With r2SCAN meta-GGA, we obtain for CeCrB4 [Pbam] a principal component of the electric field gradient at the chromium site of 1.87 ×10²¹ V/m², a Cr quadrupolar asymmetry parameter ηQ of 0.75, a magnitude of the Cr quadrupole coupling constant of 6.78 MHz and a Cr NQR frequency ν_NQR (highest line) of 3.69 MHz.

With HSE06 hybrid DFT, we obtain for Ba3PdSn2O9 [P-3m1] a theoretical smallest direct gap of 1.76 eV, a bandgap calculated with spin–orbit coupling (SOC) of 1.76 eV and a theoretical spin-orbit-corrected direct band-gap energy of 1.76 eV.

Calculations on PuNiP [P6_3/mmc] with r2SCAN meta-GGA yield an E_f of -1.1 eV atom⁻¹.

Calculations on Ni3Rh3Se8 [R-3m] with r2SCAN meta-GGA yield a principal component of the electric field gradient at the rhodium site of -4.19 ×10²¹ V/m² and a Rh quadrupolar asymmetry parameter ηQ of 0.12.